First-principles data

Co5Al2Cu [P3m1, trigonal] by PET-OMat-S (machine-learned potential) -> lowest optical phonon at the zone centre (negative if imaginary) 64.16 cm⁻¹
Na3Cd [Fm-3m, cubic] by LDA -> lowest optical phonon at the zone centre (negative if imaginary) 93.21 cm⁻¹
Zr3Si3N8 [P-6, hexagonal] by MACE-MPA-0+D3(BJ) (machine-learned potential) -> lowest optical phonon at the zone centre (negative if imaginary) -251.4 cm⁻¹
TlO4F [F-43m] by SevenNet-l3i5 (machine-learned potential) -> lowest optical phonon at the zone centre (negative if imaginary) -570.8 cm⁻¹
SrZnOTe [Cmcm, orthorhombic] by SevenNet-l3i5 (machine-learned potential) -> lowest optical phonon at the zone centre (negative if imaginary) -125.0 cm⁻¹
Rb5AgSe3 [P-62m, hexagonal] by PBE -> lowest optical phonon at the zone centre (negative if imaginary) 20.00 cm⁻¹
Pb3S2Se [P-3m1, trigonal] by PBE -> lowest optical phonon at the zone centre (negative if imaginary) 40.93 cm⁻¹
Si3C2Ge [Cm, monoclinic] by PET-MAD-S 1.6 (machine-learned potential) -> lowest optical phonon at the zone centre (negative if imaginary) 116.8 cm⁻¹
D022 tantalum trialuminide [I4/mmm, tetragonal], [110] axis strained by +2%, remaining dimensions unchanged by PBEsol -> lowest optical phonon at the zone centre (negative if imaginary) 159.2 cm⁻¹
Cd3ZnSe2Te2 [P3m1, trigonal] by SevenNet-0 (machine-learned potential) -> lowest optical phonon at the zone centre (negative if imaginary) 23.68 cm⁻¹
In3BP4 [P-43m, cubic] by PBEsol+D3(BJ) -> lowest optical phonon at the zone centre (negative if imaginary) 66.10 cm⁻¹
TaNbHfN3 [Amm2] by SevenNet-0 (machine-learned potential) -> lowest optical phonon at the zone centre (negative if imaginary) 87.80 cm⁻¹